PBEsol ΔSCF on r2SCAN geometries predicts that a Ge_Al-Hf_Al pair in sapphire (Al2O3) (charge 0, atom: Hf with 6 O at 2.04 to 2.12 Å and 1 Ge at 2.56 Å, part of the defect) (remark: such values missed their lab check, which had only other elements; the frozen core may make Hf's shifts 10 to 20% too large) has a Hf 4f core-level binding energy shift relative to substitutional Hf on the Al site in charge state +1 of -1.58 eV.